Computed values

compound  symmetry  functional  highest infrared-active longitudinal optical mode frequency [cm⁻¹]
szomolnokite (FeSO4·H2O)  C2/c, #15  r2SCAN+U and HSE06  3490